Within hybrid DFT (HSE06), Si substituting for B (Si_B) in hexagonal BN (total magnetic moment 0 μB for q = +1 and 1 μB for q = 0) (remark: such values missed their lab check) is found to have a relaxation energy (charge +1, from the geometry of charge 0) of 1.87 eV.
The band of the antisymmetric C-H stretch of CH3 bonded to Si (6 modes per cell) at the reacting site before the step O-SiMe3* + MoO2Cl2 → O-MoO2Cl* + SiMe3Cl (earlier: SiMe3(NMe2) binds at O-H and loses NMe2 as HNMe2) on Q³ α-cristobalite SiO2(101) surface (4.9 SiOH nm⁻²) (1.6 nm² supercell) was studied in r²SCAN+rVV10 (remark: such values missed their lab check in r2SCAN+rVV10), where its harmonic wavenumber of the band's lowest mode equals 3089 cm-1, its harmonic wavenumber of the band's highest mode equals 3098 cm-1, its harmonic wavenumber (as seen by a field normal to the surface) equals 3097 cm-1 and its harmonic wavenumber (as seen by a field parallel to the surface) equals 3091 cm-1.
The band of the bend of CH bonded to three C (mixed with the motion of the slab's own bonds; 10 modes per cell) at the reacting site before the step C-H* + Hf(NMe2)4 → C-Hf(NMe2)3* + HNMe2 on diamond(111), with one H on each top C atom (0.9 nm² cell) was studied in DFT (PBEsol) (remark: not checked against measurements), where its infrared intensity (per cell, field normal to the surface) equals 0.0 km/mol.
An O atom (bonded to 1 Ga and 2 Zn; 3.82 Å from the defect) at interstitial H (charge -1; as a hydroxyl; nearest metals Zn at 2.6 Å, Zn at 2.7 Å, In at 3.0 Å, Ga at 3.5 Å and In at 3.8 Å) in a-InGaZnO4 (low density, 4.75 g/cc) was studied in LAK on r²SCAN geometries (remark: such values missed their lab check; a learned potential made the glass; the structure isn't a minimum in HSE06; metals trap two of the electrons, and in HSE06 such forms are almost never as stable as charge +1; includes a lasting rearrangement of the glass), where its quadrupole coupling C_Q of ¹⁷O equals 5.25 MHz.
Within RPBE-D3//r²SCAN+rVV10, SiMe4 adsorbed on aminated monoclinic HfO2(001), with 3.8 bridging NH2 and 3.8 bridging OH per nm² (coverage 0.95 × 10¹⁴ cm⁻², molecular state) (remark: not checked against measurements; the surface is metastable, as it has a lower form) is found to have an adsorption energy (negative if bound) of -0.53 eV.
Within harmonic transition-state theory on r²SCAN+rVV10//rev-vdW-DF2, the reaction Co(acac)2* → Co(acac)* + acac* on Co/Si-terminated CoSi(100) precovered with 14.1 Si per nm² (1.56 nm² cell, acac: acetylacetonate) (remark: the same calculation in rev-vdW-DF2 missed its lab check on clean surfaces' barriers; the surface itself rearranges; an adsorbed state may be short-lived; the energy of spin polarization is rev-vdW-DF2's; DFT didn't follow the whole path; the slab's lower magnetic state isn't used; may be too fast, as any rise to the separated fragments isn't counted; may be off by tenths of an eV, from the treatment of spin; may be bound too weakly, as this method favours another spin) is found to have a log10 of the forward rate constant in s⁻¹ (200 °C) of 2.4, a log10 of the forward rate constant in s⁻¹ (300 °C) of 4.4 and a log10 of the forward rate constant in s⁻¹ (400 °C) of 5.7.
Within r²SCAN ΔSCF on r²SCAN+rVV10 geometries, a C atom (in C2H5S; bonded to 2 H, C and S) of reacted EtSH (split into C2H5S (on La) and H (on O)) on clean h-La2O3(0001) surface (adsorbate coverage of 0.83 per nm²) (remark: its lab check passed, but had no case like this; other products may be lower; a little less sure, as it converged slowly) is found to have a core-level C 1s binding energy (from the vacuum level of the adsorbate-free surface, calibrated to one measured line) of 289.50 eV.
Within DD-RSH-CAM, Cl in an interstitial position (Cl_i) in cubic ordered In0.25Al0.75As (space group P-43m) (alloy with an ordered atomic arrangement) is found to have a distance from the Cl atom to its nearest neighbour, Al (charge +1) of 2.22 Å and a distance from the Cl atom to its nearest neighbour, Al (charge -1) of 2.39 Å.
Within hybrid DFT (HSE06), defect complex of an oxygen vacancy and an added hydrogen atom near the a-HfO2/a-Al2O3 heterointerface (distance from interface 1 into the amorphous HfO2: 1.9 Å) (remark: one site in one model; shallow levels aren't counted; the passivant doesn't stay bonded at the defect; a nearby site is lower; a lower state of another sort isn't counted; includes a wider rearrangement of the stack) is found to have a stable charge with the Fermi level at the VBM of amorphous HfO2 of 3 e and a stable charge with the Fermi level at the CBM of amorphous HfO2 of -1 e.
the gas-phase protolytic release of cyclopentadiene from CpRh(butadiene) by HBr, leaving Rh(CH2CHCHCH2)Br was studied in ωB97X-D3(BJ), where its reaction entropy at 298 K and 1 bar equals 42.7 J/(mol K) and its zero-point contribution to the reaction enthalpy equals 7.7 kJ/mol.
Within LAK on r²SCAN geometries, an O atom (bonded to 3 In; 3.32 Å from the defect) at interstitial H (charge +1; as a hydroxyl; nearest metals In at 2.6 Å, In at 2.6 Å, In at 2.6 Å, In at 2.8 Å and In at 3.2 Å) in amorphous In-Ga oxide (In:Ga = 3:1) (remark: such values missed their lab check; a learned potential made the glass; includes a lasting rearrangement of the glass) is found to have a quadrupole coupling C_Q of ¹⁷O of 5.71 MHz.
Within r²SCAN ΔSCF, a Ga atom (neighbours O at 1.86, 1.88 and 1.89 Å; H at 1.62 Å; nearest metal Zn at 2.93 Å; 1.62 Å from the defect) at an O vacancy holding two H (charge 0; as two H on metals; the missing O was bonded to 1 Ga and 3 Zn; nearest metals Ga at 1.8 Å, Zn at 2.1 Å, Zn at 2.2 Å, Zn at 3.1 Å and Zn at 3.2 Å) in amorphous oxide of Ga and Zn in the atomic ratio 1:2 (remark: not checked against measurements; a learned potential made the glass; includes a lasting rearrangement of the glass) is found to have a core-level Ga 2p binding-energy shift (relative to its element's mean in the defect-free film) of 0.54 eV.
Within LAK on r²SCAN geometries, an O atom (bonded to 3 In and 1 Ga at 1.84 to 2.32 Å) in amorphous oxide of In and Ga in the atomic ratio 1:1 (melt-quench model no. 6, without defects) (remark: such values missed their lab check; a learned potential made the glass) is found to have a quadrupole coupling C_Q of ¹⁷O of 2.51 MHz.
wurtzite ZnO doped with 8.33% Cd on the cation sites (film orientation (0001), -3% biaxial strain, Zn44Cd4O48 simulation cell, one quasi-random structure) was studied in DFT (PBEsol) (remark: not checked against measurements), where its lattice constant a equals 3.162 Å and its lattice constant c equals 5.413 Å.
The reaction N(g) → N(surface) on initially bare Si(100), with buckled dimers (p(2×2)), after adsorbing 13.5 N per nm² (1.18 nm² cell) was studied in RPBE//r²SCAN+rVV10 (remark: r2SCAN+rVV10 missed its lab check on metals; a rebuilt layer, which a real surface needn't reach), where its mean reaction energy (from zero up to this coverage) equals -6.12 eV.
the reaction CO* → C* + O* on Si-terminated tetragonal WSi2(112) precovered with 14.5 Si per nm² (1.24 nm² surface supercell) was studied in r²SCAN+rVV10//rev-vdW-DF2 (remark: the same calculation in rev-vdW-DF2 missed its lab check on clean surfaces' barriers; the surface itself rearranges; the layer rearranges into a lower form than its reference; an adsorbed state may be short-lived; the search may have missed a lower arrangement of the layer), where its reverse activation barrier from the separately adsorbed products equals 2.80 eV.
Within DFT (PBEsol), diffusion of the interstitial N in bulk NiSi2 (remark: the same calculation in r2SCAN missed its lab check) is found to have a migration barrier of 0.35 eV.
Within r²SCAN+rVV10, a freestanding Hf0.5Zr0.5O2 membrane with (110) faces and 6 cation layers, derived from the tetragonal P42/nmc polymorph (Miller indices referred to a 3.6 × 3.6 × 5.2 Å cell, alternating Hf and Zr planes, 2 NH3 adsorbed per 26 Å² cell on each surface) (remark: not checked against measurements; the bare film is only metastable; it may have no barrier to the lower form; sensitive to the arrangement of H; only metastable) is found to have a change in ionisation energy from the bare film (from the bulk band edge, mean of both faces) of -2.60 eV.
A Zn atom (neighbours O at 1.95, 1.99, 2.01 and 2.02 Å; nearest metal Zn at 2.94 Å; 2.43 Å from the defect) at interstitial H (charge +1; as a hydroxyl; nearest metals Ga at 2.4 Å, Zn at 2.4 Å, Ga at 2.6 Å, Ga at 3.1 Å and Ga at 3.3 Å) in amorphous oxide of Ga and Zn in the atomic ratio 2:1 was studied in HSE06 ΔSCF on r²SCAN geometries (remark: not checked against measurements; a learned potential made the glass; without the cell's charged background, about 0.2 eV higher per unit of positive charge), where its core-level Zn 2p binding-energy shift (relative to its element's mean in the defect-free film) equals 0.83 eV.
Within optB88-vdW on rev-vdW-DF2 geometries, an ordered monolayer of the carboxylic acid C8H8O2 (R-COOH → RCOO* + H*, R = benzyl, H* on a surface anion) on bare α-Al2O3(0001) slab (remark: not checked against measurements; a small difference, which magnifies errors) is found to have a reaction energy per added molecule (on going from 2.56 to 3.41 per nm², negative if favourable) of -2.5 eV.
The Cl adatom on the (111) surface of cubic Rh (space group Fm-3m) (unreconstructed (332) vicinal face with 12.3 Å terraces, close-packed B ledges (triangular microfacets) decorated with one chlorine atom per 8.0 Å, each in an fcc hollow and attached to 2 edge-row and 1 terrace Rh) was studied in DFT (PBEsol) (remark: converged only to about 0.04 eV), where its change in the work function from the clean surface's equals 0.01 eV.
Within DFT (r2SCAN), Sb_Al at the Sb core of the 90° Shockley partial dislocation in cubic AlSb (space group F-43m) (Burgers vector 1/6⟨112⟩, line along ⟨110⟩, glide plane (111), core structure: glide set, with the double-period reconstruction, one defect per 17.5 Å of line) is found to have a distance from Sb to its nearest atom (at the core, charge -2) of 2.82 Å, a Löwdin charge of Sb (at the core, charge -2) of 0.18 e, a distance of its best site from the core's centre (charge -2) of 0.9 Å and an excess Voronoi volume of its best site in the clean core (charge -2) of 1.9 %.
O on C's site with added H near the interface of nitrided SiO2 on the polar faces of 4H-SiC (6.8 Å deep on the 4H-SiC side of interface 1, nitrided SiO2/Si-face 4H-SiC(0001)) was studied in hybrid DFT (HSE06) (remark: one site in one model; the passivant doesn't stay bonded at the defect; not checked against measurements), where its binding energy (positive if bound) relative to interstitial H 4.9 Å into the 4H-SiC (Fermi level at the VBM of 4H-SiC) equals -0.74 eV, its binding energy (positive if bound) relative to interstitial H 4.9 Å into the 4H-SiC (Fermi level at mid-gap of 4H-SiC) equals 1.71 eV and its binding energy (positive if bound) relative to interstitial H 4.9 Å into the 4H-SiC (Fermi level at the CBM of 4H-SiC) equals 0.46 eV.
Within PBE0-D3(BJ)//ωB97X-D3(BJ), an intermediate of the gas-phase ligand exchange WO2Cl2 + AlH(CH3)2 → WH(O)2Cl + Al(CH3)2Cl (singlet, with both the old and the new bonds) (remark: not checked against measurements) is found to have an enthalpy at 298 K relative to the separated reactants of -110.7 kJ/mol.